First-principles data

| compound | symmetry | case | method | pair binding energy ((Sn_Si–Sn_Si)^0 formed from Sn_Si^0 + Sn_Si^0, positive means attraction) [eV] |
|---|---|---|---|---|
| quartz (SiO2) | P3221 | substitutional Sn on the Si site adjacent to substitutional Sn on the Si site (Sn_Si–Sn_Si) | DFT-HSE06 | -0.19 |